DFT results

N substituting for O near the a-Al2O3/a-InGa3Zn2O8 interface, 2.5 Å into the amorphous InGa3Zn2O8 from interface 1; TASK (remark: one site in one model; includes a wider rearrangement of the stack; an unsure charge correction; the same calculation in HSE06 missed its lab check); Et − Ev (+5/-1), a-InGa3Zn2O8: 1.25 eV